Simulation summary

r2SCAN on HSE06 geometries gives a H–Ag defect pair (H_i–Ag_Si) in silicon (Si) (charge +1, spin 1/2, about C1 symmetry, nucleus: Ag with 1 H at 1.77 Å and 4 Si at 2.40 to 2.77 Å, part of the defect, 2.52 Å from the atom with the most spin) (remark: transition-metal guests' couplings missed their lab check) an axial ¹⁰⁷Ag hyperfine coupling b (A∥ = a + 2b) of -15.6 MHz.
DD-PBE0 on HSE06 geometries predicts that Ag replacing Ga in IGZO (InGaZnO4) [P2/m, no. 10] (Ga and Zn ordered in rows, charge +1, spin 1/2, about Cs symmetry, nucleus: Ag with 5 O at 1.97 to 2.25 Å, part of the defect, 2.25 Å from the atom with the most spin) (remark: transition-metal guests' couplings missed their lab check; the orbital term is left out, and may be large) has an axial ¹⁰⁷Ag hyperfine coupling b (A∥ = a + 2b) of -12.0 MHz.